Computed values

Task: estimate the r2SCAN+rVV10 with HSE06 band edges result for the Au(110)/1L Bi2Se3 contact (remark: this method failed a lab check: a barrier's change between two contacts, against spectra).
Answer: electron barrier height -0.895 eV

Q: What does HSE06+SOC give for orthorhombic SrCaZnAsP (space group Cmc21)?
A: The Seebeck coefficient along a at zero doping and T = 600 K is -663 μV K⁻¹, the intrinsic Seebeck coefficient along the b axis at 600 K is 268 μV K⁻¹ and the S_c (undoped, 600 K) is 263 μV K⁻¹.

Task: estimate the r2SCAN meta-GGA result for a neutral missing Pt atom in isoferroplatinum (FePt3) (platinum-rich environment) (remark: ends as Fe on Pt's site, 4.7 Å from a vacancy of Fe).
Answer: E_f 1.47 eV

Task: estimate the r2SCAN meta-GGA result for a neutral missing S atom in monoclinic NaHSO4 (space group P21/c) (sulfur-rich environment).
Answer: E_f 8.17 eV

Q: What does r2SCAN meta-GGA give for rhombohedral intermetallic BaPtAuIn (space group R3m)?
A: The platinum electric field gradient (V_zz) is 20.3 ×10²¹ V/m² and the η of the EFG at Pt is 0.00.

Task: estimate the r2SCAN meta-GGA result for Rh3IrPt4 (space group C2/m).
Answer: iridium electric field gradient (V_zz) 1.11 ×10²¹ V/m², η of the EFG at Ir 0.56, abs(C_Q) for Ir 22.0 MHz and highest nuclear quadrupole resonance frequency of iridium 11.5 MHz

Q: What does r2SCAN+rVV10 give for the 197Au Mössbauer parameters of monoclinic barium gold scandium telluride (BaAuScTe3) (space group C2/m)?
A: The nuclear quadrupole splitting of Au is 0.88 mm/s, the gold electric field gradient (V_zz) is 7.95 ×10²¹ V/m² and the η of the EFG at Au is 0.50.

Q: What does r2SCAN meta-GGA give for rhombohedral intermetallic Y4PtZn2Al (space group R-3m)?
A: The platinum electric field gradient (V_zz) is 9.24 ×10²¹ V/m² and the η of the EFG at Pt is 0.00.

Q: What does r2SCAN meta-GGA give for the 193Ir Mössbauer parameters of tetragonal intermetallic Ti12IrIn3 (space group P4/mmm)?
A: The nuclear quadrupole splitting of Ir is 3.35 mm/s, the iridium electric field gradient (V_zz) is 21.7 ×10²¹ V/m² and the η of the EFG at Ir is 0.00.

Task: estimate the r2SCAN+rVV10 with HSE06 band edges result for the IrTe2/1L TiS3 contact (remark: this method failed a lab check: a barrier's change between two contacts, against spectra).
Answer: electron barrier height 0.463 eV and hole barrier height 0.652 eV

Q: What does HSE06+SOC give for p-type carriers in rhombohedral NaHF2 (space group R-3m)?
A: The maximum S²σ/τ at 300 K is 36 ×10¹⁰ W/(m K² s), the maximum S²σ/τ at 600 K is 47 ×10¹⁰ W/(m K² s) and the maximum S²σ/τ at 900 K is 44 ×10¹⁰ W/(m K² s).

Task: estimate the r2SCAN+SOC result for orthorhombic strontium cobalt gallium nitride (SrCo2GaN) (space group Cmcm).
Answer: Ga orbital magnetic moment (spin quantization axis along a) -0.002 Bohr magnetons, orbital moment μ_L of Co for spins parallel to the c axis 0.076 Bohr magnetons and orbital moment μ_L of Ga for spins parallel to the c axis -0.004 Bohr magnetons

Q: What does r2SCAN+rVV10 give for MoSi2(001) (I4/mmm) on TaP(001) (I41md) (remark: the work of separation and contact potential missed their lab checks)?
A: The W_sep is 3.77 J/m^2 and the ΔΦ (film relative to the substrate) is 0.22 eV.

Task: estimate the HSE06 hybrid DFT result for Cl on O's site in AuSeO3 (space group P-1) (site 2i at 0.39 0.06 0.82).
Answer: (0/1-) level relative to the valence band maximum 1.90 eV and (0/1-) level's depth below the conduction band minimum 0.38 eV

Q: What does r2SCAN meta-GGA give for trigonal intermetallic Ba6Rh2Pd (space group P-31m)?
A: The cell volume per atom is 41.9 Å3/atom.

Q: What does r2SCAN meta-GGA give for rhombohedral copper rhodium oxide (Cu3RhO6) (space group R3)?
A: The quadratic spin-wave dispersion coefficient is 783 meV Å² and the micromagnetic exchange constant is 6.4 pJ/m.

Task: estimate the r2SCAN+rVV10 result for the 189Os Mössbauer parameters of monoclinic OsO3F2 (space group P21/c).
Answer: quadrupolar coupling constant at the Os nucleus -26.51 mm/s, osmium electric field gradient (V_zz) -37.2 ×10²¹ V/m² and η of the EFG at Os 0.38

Q: What does r2SCAN with HSE06 band edges give for a Sr interstitial in tetragonal strontium gold oxide (SrAu2O4) (space group I41/a) (at the chemical potentials of the host's decomposition phases) (remark: further charges may be stable)?
A: The energy of formation for net charge 0 with the electron chemical potential at the VBM is 5.12 eV.

Q: What does r2SCAN+SOC give for hexagonal vanadium chromium boride (VCr2B6) (space group P6/mmm)?
A: The magneto-crystalline anisotropy energy density K_MCA is -0.21 MJ/m³ and the magnetocrystalline anisotropy energy is -0.047 meV per magnetic atom.

Task: estimate the r2SCAN meta-GGA result for monoclinic lanthanum cobalt germanide (La4CoGe) (space group C2/c).
Answer: cobalt electric field gradient (V_zz) -8.66 ×10²¹ V/m², η of the EFG at Co 0.87, abs(C_Q) for Co 88.0 MHz, highest nuclear quadrupole resonance frequency of cobalt 17.3 MHz, germanium electric field gradient (V_zz) 6.60 ×10²¹ V/m² and η of the EFG at Ge 0.35

Q: What does r2SCAN+rVV10 with HSE06 band edges give for a film of TaC(100) (Fm-3m) on BaH2(011) (Pnma) (remark: this method failed a lab check: a barrier's change between two metals on one substrate)?
A: The electron barrier height is 0.58 eV.

Q: What does r2SCAN meta-GGA give for Zr4AuSnC2 (space group P-6m2)?
A: The carbon electric field gradient (V_zz) is 0.10 ×10²¹ V/m².

Q: What does r2SCAN meta-GGA give for orthorhombic intermetallic SrIrAl4 (space group Pmma)?
A: The abs(C_Q) for Ir is 155 MHz and the highest nuclear quadrupole resonance frequency of iridium is 84.0 MHz.

Q: What does r2SCAN with HSE06 band edges give for interstitial Ba in Ba4Hf3O10 (space group I4/mmm) (in the growth that favours it most)?
A: The energy of formation for net charge +2 with the electron chemical potential at the VBM is -3.67 eV.